[DFT (r2SCAN)] Sr3Ta2O8 in C2/c: lattice thermal conductivity along the most conductive direction at 300 K (BTE, r2SCAN) = 4.45 W/m-K